added Fe atom in a-HfO2, q = +1, EF = Eg/2 above the VBM, average of the lowest-energy sites of all cells / PBEsol on r2SCAN geometries (remark: not checked against measurements; a learned potential made the glass; the glass settled further in some cells) / solution energy with respect to elemental bulk Fe: 1.55 eV / solution energy referenced to the isolated Fe atom: -4.10 eV